Computed values

According to HSE, a Bᵢ (q = 0) center in HfTi₂AlN (Cmcm, #63) (calculated in a cell of 30 atoms) has a D(E) averaged from about 0.4 eV below to about 0.4 eV above E_F of 0.377 states/eV per atom.